First-principles data

ordered ZnS0.6Se0.4 in R3m, rhombohedral was studied in r2SCAN, where its calculated bandgap equals 2.04 eV.
Within r2SCAN, ordered Sr0.5Ca0.5YAu2Zn2 in C2/m, monoclinic (-2.4% (001) biaxial strain) is found to have a lowest zone-center optical phonon frequency (negative if imaginary) of 46.80 cm-1.
Within PET-OMat-S (machine-learned potential), spinel Ni2GeO4 (+1% (001) biaxial strain) (remark: without LO-TO splitting) is found to have a maximum zone-center phonon frequency (no LO-TO splitting) of 696 cm-1.
Within r2SCAN, ordered Ga0.5Al0.25In0.25As0.75Sb0.25 in Cm, monoclinic (-1% (100) biaxial strain) is found to have a mean atomic volume of 25.2 Å3/atom.
ordered Sr0.75Ca0.25Br2 in I4/mmm, tetragonal (uniaxially strained by -1.5% along [001]) was studied in evGW0@PBEsol, where its calculated min. direct gap equals 5.953 eV.
Within WC, CrIr3 in Pm-3m, cubic is found to have a mean density of states in a window of roughly ±0.4 eV centred on E_F of 0.772 states/eV per atom, a spin polarization P close to the Fermi level of 37.09 % and a largest single-site spin moment (m_max) of 1.629 Bohr magnetons.
MgSn2Zn2O5 in R3m, rhombohedral was studied in r2SCAN, where its formation energy per atom equals -1.50 eV per atom.
Within MACE-MPA-0+D3(BJ) (machine-learned potential), In2LuAlSe2S4 in P1, triclinic is found to have a modulus of rigidity (Hill average) of 27.87 GPa, a polycrystalline Young's modulus (Hill) of 74.33 GPa, a highest Γ-point phonon frequency of the simulation cell of 332.9 cm-1, a mixing enthalpy with respect to R3 In2LuAlS6 and R3 In2LuAlSe6 of 6.697 meV atom⁻¹, an isotropic Poisson ratio (VRH) of 0.333 and a longitudinal sound speed in the polycrystalline material of 4.522 km s⁻¹.